{"compound": "TiH₃I + AlH₃ → TiH₄ + AlH₂I (gas-phase ligand exchange)", "method": "ωB97X-D3(BJ)", "Ti-I distance (reacting bond in the first reactant) [Å]": 2.51, "Ti-I Mayer bond order (reacting bond in the first reactant)": 1.20, "Hirshfeld charge on the Ti in the first reactant [e]": 0.46, "Al-H distance (reacting bond in the second reactant) [Å]": 1.59, "Al-H Mayer bond order (reacting bond in the second reactant)": 0.95, "Hirshfeld charge on the Al in the second reactant [e]": 0.49}